DFT results

Task: estimate the r²SCAN+rVV10 result for ordered In0.5Al0.5Se (#8).
Answer: hole mass (at 5° from the normal to the bc plane) 0.41 m_e, hole mass (along b) 0.58 m_e and hole mass (at 5° from c) 0.79 m_e

Q: What does r²SCAN with spin–orbit coupling give for AsAtCa2 (#166)?
A: The r2SCAN gap with the coupling is 1.75 eV.

Q: What does r2SCAN give for Ge3Se4 (C2/m)?
A: The elastic constant (C44) is 22.6 GPa, the elastic constant (C55) is 26.0 GPa, the elastic constant (C66) is 21.7 GPa, the elastic constant (C15) is 3.3 GPa, the elastic constant (C25) is -3.7 GPa and the elastic constant (C35) is 11.0 GPa.

Task: estimate the r2SCAN result for InLa2Ni2 (#127).
Answer: states at the Fermi level 0.69 per eV per atom